formula  space group  functional  remark  ΔE_f [eV per atom]  experimental value
WNb2Ta2Ge5  R-3m  PBEsol  -  0.13  -
B20 FeSi  -  PBEsol  -  -0.61  formation enthalpy -80.33 kJ/mol (298 K)
Ag6YLu  R-3m  r2SCAN  doubtful: it includes the strain energy of another functional's geometry  -0.20  -
Hf2CO  R-3m  SevenNet-l3i5 (machine-learned potential)  -  -1.79  -